Simulation summary

- pristine hexagonal La<sub>2</sub>O<sub>3</sub>(0001), reaction La(tfac)2* + Htfac(g) → La(tfac)3* + H* (on O) (tfac = trifluoroacetylacetonate) at a top La atom (originally bonded to 6 O), 1.20 nm² cell: r2SCAN+rVV10 (remark: not checked against measurements; crowded by its periodic images) ΔE<sub>uptake</sub> of the ligand -2.15 eV